r2SCAN+rVV10 run on a single Ru adatom on Cu(100) with Pd in a quarter of its top layer (remark: the added element's arrangement is assumed) finished: energy change on exchange with a surface atom = -0.452 eV
PBEsol run on Au substituting for Si at the Σ5 (310)[001] symmetric tilt grain boundary in diamond-cubic Si, charge 0, one solute atom per 0.94 nm² (remark: not checked against measurements) finished: segregation energy from a substitutional site in bulk Si (negative if bound) (most stable site) = -0.63 eV